Simulation summary

When the Cu<sub>Ni</sub> defect in Ni<sub>2</sub>SbPS<sub>6</sub> (space group #157) (dopant: Cu, 25%) is calculated with r²SCAN (remark: doubtful: the moment doesn't fit the electron count, so bands are partly filled on this k-mesh), the total magnetization of the cell is 3.875 Bohr magnetons and the maximum atom-resolved spin moment is 0.894 Bohr magnetons.
When zinc-blende Si<sub>0.5</sub>Ge<sub>0.5</sub>(110) (slab thickness 5.9 Å, H-passivated) is calculated with HSE06@PBE, the E<sub>vac</sub> − E<sub>VBM</sub> is 5.04 eV.
When ordered In<sub>0.5</sub>Ga<sub>0.5</sub>Se (space group #160) is calculated with PET-OMat-S+D3(BJ) (machine-learned potential), the mean atomic volume is 26.9 Å3/atom.
We ran PBE on Ti<sub>5</sub>Nb(010) (space group #8) (slab thickness = 4.3 Å) and found that its near-Fermi-level density of states (DOS, window half-width ≈ 0.2 eV) is 1.843 states/eV per atom.
When the neutral Va<sub>Cr</sub> defect in WMo<sub>2</sub>CrN<sub>4</sub> (space group #156) (simulation box of 32 atoms) is calculated with PBEsol (remark: doubtful), the near-Fermi-level density of states (DOS, window half-width ≈ 0.4 eV) is 0.455 states/eV per atom.
When ordered Sn<sub>0.5</sub>Si<sub>0.5</sub>O<sub>2</sub>(100) (space group #31) (slab thickness = 4.4 Å) is calculated with PBEsol (remark: doubtful: the gap is so narrow that the bands may be crossed or inverted), the calculated electronic band gap is 0.05 eV.
We ran MEAM (force field) on CrCo<sub>2</sub>(001) (space group #139) (slab thickness = 10.3 Å) and found that its surface energy is 1.77 J/m^2.
We ran PBE on GaAl<sub>2</sub>P<sub>2</sub>As(010) (space group #44) (slab thickness = 5.9 Å) and found that its surface energy is 0.95 J/m^2.
When the neutral O<sub>i</sub> defect in ordered Ge<sub>1.5</sub>Si<sub>1.5</sub>N<sub>4</sub> (space group #174) (simulation box of 28 atoms) is calculated with PBEsol, the greatest distance moved by any host atom is 0.161 Å.
When a two-dimensional (2D) nanosheet of ordered Bi<sub>2</sub>S<sub>1.5</sub>Se<sub>1.5</sub> (space group #6) (1L) is calculated with rVV10, the mean distance to the closest neighbouring atom is 2.757 Å, the distance between the outermost atomic planes is 11.21 Å, the a is 4.112 Å and the unit cell dimension b is 11.36 Å.
When ordered Sn<sub>0.5</sub>Ge<sub>0.5</sub>N(010) (space group #46) (slab thickness = 3.9 Å) is calculated with HSE06@PBE, the calculated lowest direct bandgap is 2.128 eV.
We ran PBE on the (110) surface of Heusler MnCo2Si (space group Fm-3m) (5.9 Å film) and found that its workfunction is 4.54 eV.